Computed values

According to r²SCAN, orthorhombic Y-Pt-Al compound YPt₇Al₄ (space group Immm, No. 71) (non-spin-polarized) has a formation energy of -1.08 eV atom⁻¹.
According to r2SCAN+rVV10, tetragonal Co₂FeRuS₅ (cobalt iron ruthenium sulfide) (space group I4̄m2, No. 119) has a maximum on-site magnetic moment of 3.12 μ_B, a J_s of 0.07 T, a magnitude of the spin polarization at the Fermi level of 4 % and an energy by which FM order is favored over the best competing order of -62 meV per magnetic atom.
At the r²SCAN level, HfO (space group C2/m) (no spin) shows a volumetric mass density of 11.52 g/cm3, an energy of cohesion of 7.42 eV atom⁻¹ and a DOS at E_F of 0.145 per eV per atom.
According to r²SCAN, Th4NiC2N2 (space group I4/mmm) has a magnetization M of 0.00 μB per atom.